Computed values

* Ge•(Si₂Ge) dangling bond near the relaxed Si0.25Ge0.75(001)/SiO2 boundary, 0.9 Å into the Si0.25Ge0.75 from interface 1, total charge 0, reaction: Ge-H + HF → Ge-F + H2: r2SCAN + transition-state theory with a kT/h prefactor (remark: one path at one site in one model; an end point may not be fully relaxed; not checked against measurements) log10 of the zero-point-corrected forward rate per second (at 125 °C) -7.4, log10 of the zero-point-corrected forward rate per second (at 400 °C) 1.2, log10 of the zero-point-corrected reverse rate per second (at 125 °C) 2.1, log10 of the zero-point-corrected reverse rate per second (at 400 °C) 6.7
* HfO2/SiO2/Si(110), Si dangling bond (backed by three Si, a centre of the Pb family) near the interface, 0.8 Å into the Si from interface 4, the lower (110) face of Si against SiO2, total charge 0, reaction: Si• + H2 → Si-H + H: HSE06 + transition-state theory with a kT/h prefactor (remark: one path at one site in one model; the released atom ends up bonded, not free; this method missed its lab check) log10 of the zero-point-corrected forward rate per second (at 125 °C) 6.5, log10 of the zero-point-corrected forward rate per second (at 400 °C) 9.3, log10 of the zero-point-corrected reverse rate per second (at 125 °C) 6.8, log10 of the zero-point-corrected reverse rate per second (at 400 °C) 9.6
* non-defective Si–O bond near the monoclinic HfO2(001)/amorphous SiO2 interface, 0.6 Å into the amorphous SiO2 from interface 1, total charge 0, reaction: Si-O + HF → Si-F + H-O: HSE06 + transition-state theory with a kT/h prefactor (remark: one path at one site in one model; the bonds that change differ from those named; an end point may not be fully relaxed; not checked against measurements) log10 of the zero-point-corrected forward rate per second (at 125 °C) -9.4, log10 of the zero-point-corrected forward rate per second (at 400 °C) -0.1, log10 of the zero-point-corrected reverse rate per second (at 125 °C) -0.2, log10 of the zero-point-corrected reverse rate per second (at 400 °C) 5.4
* V_O near the interface of m-ZrO2 (001) over amorphous SiO2, 0.2 Å into the monoclinic ZrO2 from interface 1, total charge 0, reaction: the O vacancy + H2 → 2 H on its cations: RPBE + transition-state theory with a kT/h prefactor (remark: one path at one site in one model; not checked against measurements) log10 of the zero-point-corrected forward rate per second (at 125 °C) 0.5, log10 of the zero-point-corrected forward rate per second (at 400 °C) 5.8, log10 of the zero-point-corrected reverse rate per second (at 125 °C) -3.8, log10 of the zero-point-corrected reverse rate per second (at 400 °C) 3.2
* near-interface V_O, SiO2 on the polar faces of Al0.25Ga0.75N, 1.1 Å into the amorphous SiO2 from interface 2, the N face, (000-1), of Al0.25Ga0.75N against SiO2, total charge 0, reaction: Si-Si + a free H atom → Si• + H-Si, or a bridge of H: HSE06 + transition-state theory with a kT/h prefactor (remark: one path at one site in one model; not checked against measurements) log10 of the zero-point-corrected forward rate per second (at 125 °C) 3.8, log10 of the zero-point-corrected forward rate per second (at 400 °C) 7.7, log10 of the zero-point-corrected reverse rate per second (at 125 °C) -7.3, log10 of the zero-point-corrected reverse rate per second (at 400 °C) 1.2
* As dangling bond (back-bonded to two Ga) near the Al2O3/As-terminated GaAs(001) interface, 0.7 Å into the GaAs from interface 1, the upper As-terminated (001) face of GaAs against Al2O3, total charge 0, reaction: among the atoms of As• + NH3, a step that breaks As-As, Al-N and N-H and forms As-N, As-H and Al-N: r2SCAN + transition-state theory with a kT/h prefactor (remark: one path at one site in one model; a more direct path may be much lower; not checked against measurements) log10 of the zero-point-corrected forward rate per second (at 125 °C) -17.0, log10 of the zero-point-corrected forward rate per second (at 400 °C) -4.6, log10 of the zero-point-corrected reverse rate per second (at 125 °C) -9.4, log10 of the zero-point-corrected reverse rate per second (at 400 °C) -0.1
* a Si dangling bond (backed by two Si and one Ge) near the interface of HfO2/SiO2 on Si0.75Ge0.25(001) strained to Si, 0.4 Å into the Si0.75Ge0.25 from interface 1, the upper (001) face of Si0.75Ge0.25 against SiO2, total charge 0, reaction: Si-H + H2O → Si-OH + H2: HSE06 + transition-state theory with a kT/h prefactor (remark: one path at one site in one model; the molecule starts bonded to another atom; not checked against measurements) log10 of the zero-point-corrected forward rate per second (at 125 °C) -23.4, log10 of the zero-point-corrected forward rate per second (at 400 °C) -8.3
* Si dangling bond with back-bonds to two Si and one Ge near the interface between SiO2 and Si0.5Ge0.5(001) pseudomorphic to Si, 0.8 Å into the Si0.5Ge0.5 from interface 2, total charge +1, reaction: Si-H + H in a bond of the channel → bare Si + H2: HSE06 + transition-state theory with a kT/h prefactor (remark: one path at one site in one model; the H2 is bound to the site; the reactants have a lower arrangement; this method missed its lab check) log10 of the zero-point-corrected forward rate per second (at 125 °C) 3.6, log10 of the zero-point-corrected forward rate per second (at 400 °C) 7.6
* Si dangling bond with three Si back-bonds in the near-interface region of Si(001) covered by Al2O3, 0.9 Å into the Si from interface 1, the upper (001) face of Si against Al2O3, total charge -1, reaction: Si-H + H in a bond of the channel → bare Si + H2: HISS + transition-state theory with a kT/h prefactor (remark: one path at one site in one model; the bonds that change differ from those named; the same calculation in HSE06 missed its lab check) log10 of the zero-point-corrected forward rate per second (at 125 °C) -15.0, log10 of the zero-point-corrected forward rate per second (at 400 °C) -3.4
* a regular Si-Si bond near the interface of SiO2 on Si(001) (model 3), 1.6 Å into the Si from interface 1, total charge 0, reaction: Si-Si + H2S → Si-SH + H-Si: HISS + transition-state theory with a kT/h prefactor (remark: one path at one site in one model; an end point may not be fully relaxed; more than one step, with one saddle converged; not checked against measurements) log10 of the zero-point-corrected forward rate per second (at 125 °C) -15.2, log10 of the zero-point-corrected forward rate per second (at 400 °C) -3.5
* regular O site near the amorphous SiO2/β-Ga2O3(-201) interface, 5.7 Å into the amorphous SiO2 from interface 1, total charge +1, reaction: O-H → H on another O, sought towards the channel's middle: HSE06 + transition-state theory with a kT/h prefactor (remark: one path at one site in one model; not checked against measurements) log10 of the zero-point-corrected forward rate per second (at 125 °C) -0.1, log10 of the zero-point-corrected forward rate per second (at 400 °C) 5.4, log10 of the zero-point-corrected reverse rate per second (at 125 °C) 2.5, log10 of the zero-point-corrected reverse rate per second (at 400 °C) 7.0
* near-interface Si-O bond (regular, non-defective) in the SiO2/GaN(1-100) stack, 1.3 Å into the amorphous SiO2 from interface 1, total charge 0, reaction: among the atoms of Si-O + a free H atom, a step that forms O-H: RPBE + transition-state theory with a kT/h prefactor (remark: one path at one site in one model; a more direct path may be much lower; not checked against measurements) log10 of the zero-point-corrected forward rate per second (at 125 °C) 4.2, log10 of the zero-point-corrected forward rate per second (at 400 °C) 8.0